First-principles data

tetragonal Ce2Ir3PdSi4 (P-4m2), 2.5 GPa / PBEsol / length of lattice vector a 4.114 Å / unit-cell edge length c 9.814 Å / density ρ 10.75 g cm⁻³ / ⟨dNN⟩ 2.536 Å / shortest center-to-vertex distance in the Si coordination polyhedron 2.360 Å / longest Si bond length in the first coordination shell 2.438 Å
cubic CaMnF6 (Fm-3m) / SevenNet-0 (machine-learned potential) / Voigt–Reuss–Hill shear modulus 19.74 GPa / Young's modulus (Voigt–Reuss–Hill average) 53.12 GPa / elastic stiffness constant C11 128.9 GPa / elastic stiffness constant C12 21.37 GPa / elastic stiffness constant C44 8.53 GPa / Poisson's ratio (Hill) 0.345
rhombohedral SrPbH6 (R-3) / PBEsol+D3(BJ) / density of states N(E) averaged over approximately EF ± 0.2 eV 0.079 states/eV per atom
In6GaAs6Sb (R3m), +1.2% biaxial strain in the (0001) plane / r2SCAN / ΔE vs. the undeformed cell 2.894 meV atom⁻¹ / half-trace of the in-plane stress tensor (compression negative) 1.353 GPa
cubic WCo2 (Fd-3m), spin-restricted / LDA (VWN) (remark: doubtful: it includes the strain energy of another functional's geometry) / ΔE vs. the FM-initialized calculation -0.13 meV per Co atom
trigonal Hg5ZnS2Te4 (P3m1), same cell size and shape as Cd5ZnS2Te4 / PBEsol / ⟨dNN⟩ 2.614 Å / average distance from the Hg site to its 4 nearest neighbors 2.715 Å
Au4Ge (I4/m) / AM05 / density of states N(E) averaged over approximately EF ± 0.2 eV 0.332 states/eV per atom
tetragonal Ta3Ir2 (P4/mmm) / PET-OMAD-S (machine-learned potential) / formation energy from the elements -0.45 eV/atom
orthorhombic TiTaCo2Al4 (Pmm2) / r2SCAN / density of states N(E) averaged over approximately EF ± 0.2 eV 0.338 states/eV per atom
tetragonal Cs2KVF7 (P4/mbm) / r2SCAN / net magnetization 0.09 μB/atom
C2N2Te3 (Pnma) / r2SCAN+rVV10 / CBM effective mass 0.63 mₑ
Ge4Se3Te (R3m) / r2SCAN / computed energy gap 0.47 eV
rhombohedral Co4NiCu3 (R-3m) / LDA / density of states N(E) averaged over approximately EF ± 0.2 eV 1.133 states/eV per atom / degree of spin polarisation around EF -70.76 % / max. atomic spin moment ms 1.545 μB
trigonal NbW3S3Se5 (P3m1), -2% biaxial strain parallel to (0001) / r2SCAN+D3(BJ) / density of states N(E) averaged over approximately EF ± 0.4 eV 0.260 states/eV per atom / ΔE vs. the undeformed cell 13.41 meV atom⁻¹ / half-trace of the in-plane stress tensor (compression negative) -5.391 GPa
orthorhombic TiSTe (I2_12_12_1) / PBEsol+DMFT / maximum long-time d-shell magnetic moment in the paramagnetic phase 0.077 μB / largest instantaneous d-shell moment m_inst 1.510 μB
ZnSnP14 (Pnma), +3% uniaxial strain along [010] / PBEsol / cell volume per atom 19.4 Å3/atom